First-principles data

Crystal  System  Method  Remark  Result
process H2O2 + Al(NH2)2(NH3)(NHAl(NH2)2(NH3)) → Al(NH2)2(NH3)(OOH) + Al(NH2)3(NH3) in the aqueous phase  non-ionized species at 1 mol·L⁻¹ in pure water, solvent not modeled explicitly  r2SCAN-D4/SMD//B3LYP-D4  checked against only a few measurements  Gibbs energy of reaction at 25 °C -45.3 kJ/mol
In-Ga-Zn oxide (amorphous, 2:1:1 metal atomic ratio)  O atom (bonded to 4 In; 3.28 Å from the defect) at interstitial H (charge -1; as a hydroxyl; nearest metals In at 2.4 Å, Ga at 2.5 Å, In at 2.8 Å, In at 2.8 Å and In at 3.2 Å)  HSE06 on r2SCAN geometries  such values missed their lab check; a learned potential made the glass; it may ionize in a larger cell; metals trap two of the electrons, and in HSE06 such forms are almost never as stable as charge +1; includes a lasting rearrangement of the glass  quadrupole coupling C_Q of ¹⁷O -3.12 MHz